Ga$_{5}$Zr$_{3}$ (Cmcm), (110) slab by r²SCAN → electron work function 4.2 eV
Zn$_{5}$Y$_{2}$Si (Cmcm), (132) slab by r²SCAN → electron work function 3.9 eV
FeNi$_{3}$Se$_{4}$ (P$\bar{4}$3m), (110) slab by r²SCAN → electron work function 5.2 eV
Sn$_{2}$Mg$_{5}$Ba (Immm), (130) slab by r²SCAN → electron work function 3.4 eV
dimolybdenum nitride (I4$_{1}$/amd), (100) slab by r²SCAN → electron work function 4.0 eV [experiment: Mo2N (phase not stated): work function = 5.33 eV]
hexagonal Mn3Ge (P63/mmc), (10-10) surface by r²SCAN → electron work function 4.2 eV
D03 triiron silicide, (110) slab by r²SCAN → electron work function 4.7 eV
Pt2Mo-type VNi2 (Immm), (001) surface, no spin by r²SCAN → electron work function 4.9 eV
GaCo$_{6}$Mn$_{5}$ (Cmmm), (100) slab by r²SCAN → electron work function 4.5 eV
MAX-phase Ti$_{2}$GeC, (10$\bar{1}$0) slab by r²SCAN → electron work function 4.0 eV
Ga$_{3}$Lu$_{5}$ (P6$_{3}$/mcm), (10$\bar{1}$2) slab by r²SCAN → electron work function 3.7 eV
PtLaGe$_{2}$ (Immm), (103) slab by r²SCAN → electron work function 3.6 eV
TiCuSiAs (P4/nmm), (111) surface by r²SCAN → electron work function 4.5 eV